Computed values

P substituting for Al at the Σ7 (321)[-111] symmetric tilt grain boundary in CsCl-type NiAl, 1.09 solute atoms per nm²
functional: DFT (r2SCAN)
nearest-neighbor P-Ni distance (shortest): 2.24 Å
nearest-neighbor P-Al distance (shortest): 2.65 Å
Q_Bader of solute P: -0.82 e
change in grain boundary normal expansion with respect to the clean boundary: -0.01 Å